Calculated properties

| compound | case | functional | remark | N_contacts/A for O(film)–Ti(electrode) [per nm²] | shortest O(film)–Ti(electrode) distance [Å] | average O–Ti contact length (O in the film, Ti in the electrode) [Å] | N_contacts/A for Hf(film)–N(electrode) [per nm²] | shortest Hf(film)–N(electrode) distance [Å] | average Hf–N contact length (Hf in the film, N in the electrode) [Å] |
|---|---|---|---|---|---|---|---|---|---|
| P42/nmc-phase Hf0.5Zr0.5O2(100) slab between two N-terminated TiN(111) contacts held at the same potential | 8 cation planes thick, ordered alloy, clamped to the polar phase's lattice, pseudocubic indices, fourfold axis in the plane along the polar phase's long axis, rock-salt TiN strained to fit the film, abrupt single-domain model, at the wider of its two interfaces | r²SCAN+rVV10 | not checked against measurements; the film didn't stay uniform, so its phase and any polarization are only the starting ones; an electrode reconstructed; the film reconstructed here | 3.8 | 1.88 | 1.89 | 3.8 | 2.03 | 2.17 |